Computed values

Formula, System, Theory, Remark, "log10 of the first-order rate constant for reaction of the adsorbed species, in s⁻¹, at 250 °C"
a-SiO2 with a surface OH coverage of 4.1 per nm², "reaction O-H* + HfCp2Me2 → O-Hf(C5H5)2Me* + CH4 (HfCp2Me2 = bis(cyclopentadienyl)dimethylhafnium) at a full inhibitor layer of acetic acid (bound by AcOH + OH* → C2H3O2* + H2O; 3.4 per nm²), supercell area 1.45 nm², p_gas = 10 Pa", transition-state theory on optB88-vdW//r2SCAN+rVV10, not checked against measurements; one patch of a glass that a learned potential made; the slab has a lower form; with estimated vibrations, -3.1